DFT results

Ti2PBi (P63/mmc), on the lattice of Ti2PSb by r2SCAN → mean distance to the closest neighbouring atom 2.532 Å, mean Bi-site bond distance (CN = 6) 2.854 Å
Ag2Sn (Cmcm), on the lattice of Ag2Al by r2SCAN → mean distance to the closest neighbouring atom 2.782 Å, mean Sn-site bond distance (CN = 12) 2.874 Å
gadolinium copper oxide (#139), -2.4% [100] uniaxial strain, lateral dimensions fixed by PBEsol → mean distance to the closest neighbouring atom 2.094 Å, minimum first-shell distance around Cu 1.883 Å, longest Cu–neighbour distance in the first coordination sphere 1.929 Å
rutile tin(IV) oxide (#136), (100) biaxial strain, ε∥ = +3%, ε⊥ = 0 by HSE06 → mean distance to the closest neighbouring atom 2.101 Å, minimum first-shell distance around Sn 2.101 Å, longest Sn–neighbour distance in the first coordination sphere 2.102 Å
ordered Hf0.5Ti0.5TaSi4 (#3), strained +4.5% in shear between [001] and [010] by r2SCAN → mean distance to the closest neighbouring atom 2.541 Å, minimum first-shell distance around Ta 2.598 Å, longest Ta–neighbour distance in the first coordination sphere 3.346 Å
Sn3CoBa (#107), strained +2.4% in shear between [110] and [001] by r2SCAN → mean distance to the closest neighbouring atom 2.716 Å, minimum first-shell distance around Ba 3.461 Å, longest Ba–neighbour distance in the first coordination sphere 3.895 Å
Pb4GeS5 (#79), (001) biaxial strain, ε∥ = -2.4%, ε⊥ = 0 by r2SCAN → mean distance to the closest neighbouring atom 2.726 Å, minimum first-shell distance around Pb 2.875 Å, longest Pb–neighbour distance in the first coordination sphere 3.051 Å
InHgAsSe (#160), strained +1.12% in shear between [1-100] and [11-20] by PBEsol → mean distance to the closest neighbouring atom 2.603 Å, minimum first-shell distance around Se 2.632 Å, longest Se–neighbour distance in the first coordination sphere 2.706 Å